DFT results

Within r²SCAN, Ge₃O₉Ti₂Zr (P4/mmm) is found to have a CBM effective mass of 0.29 m_e.

ordered In₀.₅GaAl₀.₅O₃ (R3) was studied in PBE, where its CBM effective mass equals 0.24 m_e.